DFT results

Calculations on a surface Mo atom (bonded to O and 10 Mo, and to S of the adsorbate; 1.1 Å below the adsorbate-free surface's top heavy atom) beside intact adsorbed thiophene on Mo(110)-(2×1) with 0.5 ML of O in threefold hollow sites (surface coverage 0.89 nm⁻²) with r²SCAN on r²SCAN+rVV10 geometries yield a Bader charge of Mo (ground state) of 0.42 e and a Bader charge of Mo (with the core hole, counting its charge) of -0.01 e.